DFT results

DFT-r2SCAN run on niobium disilicide/boron phosphide (110) Schottky junction finished: interfacial energy = 2.18 J/m2
DFT-r2SCAN run on Cu/W metal–metal heterointerface finished: interfacial energy = 1.336 J/m2, W_sep = 3.778 J/m2